Relaxed structures from a DFT study of the aqueous cleavage of the Si-C bond of Si(OH)3-CH3 (a cluster model of a low-k organosilicate) by HF; 4 further explicit waters

They can include metastable forms and fragments. Learned potentials proposed many of the starting structures.

The reactants' complex (1 C, 1 F, 15 H, 7 O and 1 Si atoms, singlet), relaxed in B3LYP-D4 in a continuum of water:
25
pbc="F F F"
O 1.243 -0.754 1.132
Si 1.241 0.708 0.403
O 0.051 1.603 1.149
O 0.801 0.561 -1.184
C 2.88 1.528 0.594
F -0.344 -2.555 0.09
O -2.346 -1.219 0.06
O 0.973 -1.944 -2.125
O -2.172 0.341 2.123
O -1.868 0.523 -1.806
H 0.637 -1.467 0.793
H -0.047 2.542 0.931
H 0.944 -0.325 -1.622
H 3.163 1.594 1.657
H 2.854 2.55 0.181
H 3.661 0.963 0.061
H -1.473 -1.84 0.068
H -2.221 -0.547 -0.696
H -2.319 -0.662 0.914
H 0.437 -2.301 -1.371
H 0.434 -2.09 -2.917
H -1.943 -0.106 2.952
H -1.364 0.847 1.863
H -0.91 0.682 -1.614
H -2.311 1.368 -1.633

The products' complex (1 C, 1 F, 15 H, 7 O and 1 Si atoms, singlet), relaxed in B3LYP-D4 in a continuum of water:
25
pbc="F F F"
O -0.94 -0.425 -0.925
Si -1.568 1.011 -0.476
O -2.569 0.832 0.776
O -0.455 2.152 -0.202
C 1.847 -0.008 1.395
F -2.521 1.525 -1.678
O 1.757 2.144 -1.682
O -1.789 -0.726 2.789
O -0.788 -2.483 0.942
O 1.318 -0.506 -2.389
H -0.118 -0.466 -1.483
H -2.293 0.285 1.567
H 0.371 2.194 -0.765
H 2.472 -0.69 1.99
H 0.823 -0.005 1.792
H 1.828 -0.343 0.349
H 2.261 1.009 1.443
H 1.704 2.723 -2.458
H 1.713 1.228 -2.04
H -1.45 -1.474 2.234
H -2.539 -1.089 3.283
H -0.849 -1.818 0.219
H -1.397 -3.192 0.683
H 1.207 -0.744 -3.324
H 1.975 -1.132 -2.041

The reactants' complex (1 C, 1 F, 15 H, 7 O and 1 Si atoms, singlet), relaxed in B3LYP-D4 in a continuum of water:
25
pbc="F F F"
O 1.294 -1.198 0.751
Si 1.432 0.414 0.532
O 1.806 0.648 -1.074
O -0.027 1.166 0.755
C 2.735 1.089 1.646
F -2.92 -0.963 0.044
O -0.091 -0.535 -2.729
O -0.626 -2.422 -0.704
O -1.883 0.763 -1.184
O -1.783 -0.044 2.379
H 0.584 -1.687 0.252
H 2.017 1.545 -1.376
H -0.63 0.799 1.459
H 2.879 2.166 1.462
H 2.447 0.958 2.701
H 3.697 0.578 1.482
H -2.469 -0.15 -0.562
H 0.697 -0.112 -2.315
H 0.05 -0.509 -3.687
H -0.478 -1.927 -1.538
H -1.478 -2.072 -0.375
H -1.199 1.071 -0.531
H -1.344 0.325 -1.896
H -2.4 0.526 2.863
H -2.31 -0.428 1.645

An intermediate (1 C, 1 F, 15 H, 7 O and 1 Si atoms, singlet), relaxed in B3LYP-D4 in a continuum of water:
25
pbc="F F F"
O -1.681 -1.259 -1.575
Si -0.27 -0.934 -0.933
O 0.441 -2.231 -0.386
O 0.328 0.493 -0.949
C -1.356 -0.161 1.916
F 2.172 1.582 0.119
O 2.63 -2.331 0.871
O 2.749 -0.025 2.254
O -3.114 0.649 -2.501
O -1.301 2.552 -1.83
H -2.269 -0.513 -1.97
H 1.354 -2.244 0.107
H 1.394 1.097 -0.34
H -1.829 -0.192 2.908
H -1.612 0.783 1.415
H -1.746 -1.014 1.336
H -0.266 -0.241 2.034
H 2.742 -1.494 1.401
H 3.392 -2.366 0.272
H 3.617 0.194 2.628
H 2.599 0.639 1.547
H -2.541 1.441 -2.319
H -3.2 0.606 -3.466
H -1.565 3.083 -1.063
H -0.665 1.887 -1.475

An intermediate (1 C, 1 F, 15 H, 7 O and 1 Si atoms, singlet), relaxed in B3LYP-D4 in a continuum of water:
25
pbc="F F F"
O -0.958 0.544 0.122
Si -0.949 -0.371 -1.428
O 0.715 -0.657 -1.119
O -1.46 1.022 -2.233
C -2.216 -1.633 -0.864
F -0.697 -1.164 -2.989
O 1.9 -0.908 1.107
O -0.311 -0.693 2.386
O 2.98 1.394 1.358
O 0.794 2.585 0.36
H -1.807 0.986 0.264
H 1.136 -1.166 -1.828
H -1.547 0.889 -3.188
H -2.61 -2.252 -1.682
H -1.752 -2.305 -0.122
H -3.062 -1.14 -0.358
H 1.094 -0.91 1.74
H 1.456 -0.822 0.174
H 2.388 -0.013 1.263
H -0.805 -1.522 2.477
H -0.675 -0.25 1.564
H 2.21 1.925 1.006
H 3.098 1.679 2.277
H 0.929 2.949 -0.528
H 0.151 1.832 0.238

An intermediate (1 C, 1 F, 15 H, 7 O and 1 Si atoms, singlet), relaxed in B3LYP-D4 in a continuum of water:
25
pbc="F F F"
O -0.89 -0.556 -1.062
Si -0.181 -1.844 -0.231
O 1.316 -2.385 -0.755
O 0.864 -0.531 0.721
C -0.913 -2.387 1.396
F -1.016 -3.001 -1.199
O -1.301 2.004 -0.324
O 2.54 0.946 -0.684
O -0.423 1.307 2.156
O 1.042 3.183 -1.104
H -1.521 -0.844 -1.739
H 1.252 -3.115 -1.388
H 1.512 0.01 0.171
H -0.15 -2.923 1.984
H -1.235 -1.522 1.998
H -1.773 -3.057 1.26
H 0.988 3.468 -2.029
H -2.181 2.301 -0.6
H -1.209 1.066 -0.64
H 2.036 1.773 -0.906
H 2.738 0.531 -1.538
H -0.892 1.684 1.374
H -1.119 0.939 2.722
H 0.372 0.117 1.305
H 0.142 2.836 -0.888
